{"formula": "AgPtPS2", "sg": "Cmc21", "xc": "r2SCAN meta-GGA", "centre wavenumber of the strongest Raman band [cm-1]": 345, "area fraction of the most intense Raman line in per cent": 54, "absolute Raman efficiency of the dominant peak [×10⁻⁹ per cm per sr]": 30000, "Raman efficiency summed over all modes [×10⁻⁹ per cm per sr]": 55000, "mean ε_∞": 14.00}